Simulation summary

A15 trichromium silicide, substitutional iridium impurity at the chromium site, substituted fraction x = 1/24
functional: DFT-HSE06
electronic DOS in a window of about ±0.4 eV centered on the Fermi energy: 0.486 states/eV per atom

cubic perovskite BaMoO3 [Pm-3m], Ag substituting for Mo, 1 in 8
functional: EV93
electronic DOS in a window of about ±0.4 eV centered on the Fermi energy: 0.434 states/eV per atom

trigonal SrLaIr [P3m1], neutral lanthanum interstitial, supercell of 27 atoms
functional: r2SCAN+SOC
electronic DOS in a window of about ±0.4 eV centered on the Fermi energy: 0.640 states/eV per atom

monoclinic NiAg₂Cu₃Ir [Cm]
functional: BLYP
electronic DOS in a window of about ±0.4 eV centered on the Fermi energy: 0.908 states/eV per atom